Q: What does r2SCAN meta-GGA give for cubic molybdenum (Mo) (space group Im-3m) (in shear on (001) along [100], other stresses relaxed)?
A: The volume change (at 1.4% shear strain) is 0.0 %, the volume change (at 3.5% shear strain) is 0.1 %, the volume change (at 7% shear strain) is 0.2 %, the volume change (at 10.5% shear strain) is 0.5 %, the volume change (at 14% shear strain) is 0.9 % and the volume change (at 17.5% shear strain) is 1.4 %.